DFT results

Calculations on a Ba$_{2}$Nd$_{2}$Co$_{4}$O$_{11}$(0 0 1) slab (Pmmm) (Co$_{2}$O$_{3}$ termination above 2 O and, on the other side, 2 O termination above Ba) with DFT-r2SCAN yield a mean surface energy of 1.09 J/m² and a mean tensile surface stress averaged over directions of 1.7 N/m.

Calculations on the Li3PrSb2 (01-11) surface (P-3m1, no. 164) (terminated by Li over Li and Sb and, on the other side, terminated by Li over Sb) with DFT-r2SCAN yield a mean surface energy of 0.60 J/m² and a mean tensile surface stress averaged over directions of 0.4 N/m.

With DFT-r2SCAN, we obtain for a Sc$_{8}$Te$_{3}$(2 0 -1) slab (C2/m) (ScTe termination above Sc and, on the other side, Te termination above ScTe) a mean surface energy of 0.93 J/m² and a mean tensile surface stress averaged over directions of 0.5 N/m.

With DFT-r2SCAN, we obtain for the (21-30) surface of Y5Zr3Ni16As12 (P-62m) (ending in Y over Zr and, on the other side, ending in YAs over YNi) a mean surface energy of 1.59 J/m² and a mean tensile surface stress averaged over directions of 0.6 N/m.